Computed values

rhombohedral Al3As6Ga4P in R3m, +3% uniaxial deformation along [0001] by r2SCAN → volume 23 Å³/atom
B2CTe in I-42d by PBEsol (remark: without LO-TO splitting) → top optical phonon 874 cm-1